DFT results

| formula | case | method | remark | ¹¹⁵In NQCC (C_Q) [MHz] |
|---|---|---|---|---|
| InGaZnO4 (amorphous, quench rate = 270 K/ps) | In atom (bonded to 6 O at 2.08 to 2.62 Å), undefected host, quenched structure no. 2 | r2SCAN with semicore states | such values missed their lab check, which had only other elements; a learned potential made the glass | -298 |